At the MS2 level, the (001) surface of orthorhombic MnP [Pnma] (8.8 Å film) (remark: doubtful: it includes the strain energy of another functional's geometry) shows a surface energy per unit area of 1.95 J/m2.
At the GGA-PBEsol level, a (10-10)-oriented surface of wurtzite aluminium nitride [P6_3mc] (13.6 Å film) shows a conduction band minimum below the vacuum level of 3.02 eV. Experimentally, AlN (wurtzite, P63mc) has an electron affinity of 1.9 eV (298 K).
At the GGA-PBEsol level, a (010)-oriented surface of Hf2Ta3C5 [Immm] (6.8 Å film) shows a near-Fermi-level density of states (DOS, window half-width ≈ 0.2 eV) of 0.207 states/eV per atom.
According to WC, a (11-20)-oriented surface of hexagonal lanthanum oxysulphide (8.0 Å film) (remark: doubtful: it includes the strain energy of another functional's geometry) has a surface energy per unit area of 1.07 J/m2.